BaAuSn$_2$ (Cmcm); r2SCAN meta-GGA; heat of formation -0.59 eV atom⁻¹
Nb$_3$MnB$_7$ (Cmcm); r2SCAN meta-GGA; elastic modulus c$_{44}$ 205 GPa; elastic modulus c$_{55}$ 222 GPa; elastic modulus c$_{66}$ 215 GPa
SrBr$_2$·2H$_2$O (C2/c); r²SCAN + spin-orbit coupling; energy separation of the spin-split valence bands 0.00 meV; valence-band spin-splitting strength α$_v$ 0.00 eV Å; spin splitting of the conduction band 0.00 meV; k-linear conduction-band spin-splitting coefficient 0.00 eV Å
PuHfBr$_6$ (C2/m); r²SCAN+rVV10; V/N 32.2 Å^3/atom